Calculated properties

LiLaVO4 [P4/nmm], no spin | r2SCAN+rVV10 | energy relative to the ferromagnetic start: 227.8 meV per V atom
VSiC2 [P3m1], non-spin-polarized | GGA-PBEsol (remark: doubtful: it includes the strain energy of another functional's geometry) | energy relative to the ferromagnetic start: 2.44 meV per V atom
tetragonal perovskite PbVO3, ↑↓↑↓ spin stacking of (110) planes | optB86b-vdW (remark: doubtful: it includes the strain energy of another functional's geometry) | energy relative to the ferromagnetic start: -17.15 meV per V atom
VSi5C6 [P3m1], non-spin-polarized | DFT-LDA (remark: doubtful: it includes the strain energy of another functional's geometry) | energy relative to the ferromagnetic start: -2.06 meV per V atom
VSeO4 [P21/c], non-spin-polarized | GGA-PBEsol | energy relative to the ferromagnetic start: 18.31 meV per V atom
cesium vanadium iodide CsVI3 [P63/mmc], non-spin-polarized | HSE03 (remark: doubtful: it includes the strain energy of another functional's geometry) | energy relative to the ferromagnetic start: 3003 meV per V atom
lithium vanadium fluoride LiVF5 [C2/c], non-spin-polarized | GGA-PBE | energy relative to the ferromagnetic start: 294.5 meV per V atom
zirconium vanadium sulfide ZrVS4 [Pc], non-spin-polarized | B3LYP (remark: doubtful: it includes the strain energy of another functional's geometry) | energy relative to the ferromagnetic start: 884.2 meV per V atom